{"formula": "Ca2MgRuO6", "sg": "C2/m", "xc": "HSE06", "largest spin moment on one atom [μB]": 1.228}
{"formula": "RhCu4Al5(110) slab", "sg": "#83", "case": "4.6 Å film", "xc": "r2SCAN", "work function [eV]": 4.27}
{"formula": "NiZnAl4(110) slab", "sg": "#141", "case": "4.1 Å film", "xc": "r2SCAN", "mean distance to the nearest neighbour [Å]": 2.395, "distance between the film's outermost nuclei [Å]": 2.523, "shortest distance between two atoms [Å]": 2.324}
{"formula": "gadolinium ditelluride(100) slab", "sg": "#129", "case": "6.6 Å film", "xc": "PBEsol", "net moment [μB/atom]": 2.29}